{"compound": "hydroxylated monoclinic ZrO2(-111), with 4.5 bridging OH per nm²", "system": "surface Zr atom (bonded to 6 O, and to N of the adsorbate; 1.4 Å below the adsorbate-free surface's top heavy atom) beside intact adsorbed Zr(NMe2)4, coverage 0.75 per nm²", "method": "r2SCAN ΔSCF on r2SCAN+rVV10 geometries", "remark": "its lab check passed, but had no case like this; a bond of the surface opens; less sure for a transition metal in a compound", "core-level Zr 3d5/2 binding-energy shift (relative to the substrate's own line) [eV]": -0.09, "initial-state part of the Zr 3d5/2 shift (relative to the substrate's own line) [eV]": -0.05, "final-state (screening) part of the Zr 3d5/2 shift (relative to the substrate's own line) [eV]": -0.04}